## InAl2Sb3 (Cc), (010) surface, 20.0 Å film
HISS+SOC results
calculated energy band gap: 1.28 eV

## V4ZnAlC2 (Amm2)
r²SCAN results
calculated energy band gap: 0.00 eV

## Mo6Ag (Fmmm)
HSE06 results
calculated energy band gap: 0.00 eV

## LiBSe2 (I-42d)
r²SCAN+D3(BJ) results
calculated energy band gap: 2.41 eV

## WN2 (P6_422), (10-11) surface, film 11.9 angstroms in thickness
r²SCAN results
remark: doubtful: the gap is so narrow that the bands may be crossed or inverted
calculated energy band gap: 0.10 eV

## Cs3BP2 (C2/c), (110) surface, film 13.2 angstroms in thickness
LDA results
calculated energy band gap: 1.40 eV

## NdAlH6 (R-3m)
HSE06 results
calculated energy band gap: 0.00 eV

## KZnP, thin film exposing the (11-20) face, roughly 8 Å in thickness, outermost K sites occupied by Rb
N12 results
calculated energy band gap: 1.37 eV

## Cu2MnSiS4 (I-42m)
r²SCAN results
calculated energy band gap: 1.22 eV

## TaRhCoZn (I-4m2), (100) surface, film 8.0 angstroms in thickness
PBEsol results
calculated energy band gap: 0.00 eV

## LaRhPdSi2 (I-4m2)
PBEsol results
calculated energy band gap: 0.00 eV

## AgSnCl3 (R-3)
HSE12s results
calculated energy band gap: 3.81 eV

## RhCu5 (C2/m), (010) surface, film 3.6 angstroms in thickness
HSE06 results
calculated energy band gap: 0.00 eV

## In2Se (P-3m1), (10-10) surface, film 10.5 angstroms in thickness
PBEsol results
calculated energy band gap: 0.00 eV

## Zr4CSb2As, thin film exposing the (11-20) face, roughly 7 Å in thickness, outermost Sb sites occupied by Bi
HSE06 results
calculated energy band gap: 0.00 eV

## AlB2As2Sb (P3m1)
r²SCANh results
calculated energy band gap: 1.03 eV

## Ni2B (I4/mmm)
BEEF-vdW results
calculated energy band gap: 0.00 eV
experiment: Ni2B (I4/mcm): band gap 0 eV (metallic, no gap)

## Ag2InBSe4 (I-4)
SCAN+rVV10 results
calculated energy band gap: 0.88 eV

## MnVSb2O8 (Cmmm)
SOGGA results
calculated energy band gap: 0.00 eV

## Mg8Pd2Sn3 (Cmmm), (100) surface, 13.0 Å film
r²SCAN results
calculated energy band gap: 0.00 eV

## ordered Al0.125In0.875 (P-6m2)
HSE06 results
calculated energy band gap: 0.00 eV

## L12 PdCu3 (Pm-3m), (311) surface, 4.4 Å film
HSE06 results
calculated energy band gap: 0.00 eV
experiment: bulk PdCu3 (Fm-3m): band gap 0 eV (a metal, no gap)

## Mg2Al2Se3Te2 (P-3m1), two-dimensional structure, 2L
r²SCAN+D4 results
calculated energy band gap: 2.27 eV

## NiAgZn4, thin film exposing the (100) face, ~13 Å thick ({001} of the parent tetragonal lattice), outermost Zn replaced by Cu
PBEsol results
calculated energy band gap: 0.00 eV